Computed values

orthorhombic elemental gallium in Cmcm by HSE06 → mean density of states in a window of roughly ±0.4 eV centred on E$_F$ 0.286 states/eV per atom
ZrCd6 in Fm-3m by PET-MAD-S 1.6 (machine-learned potential) → volume 24.0 Å^3/atom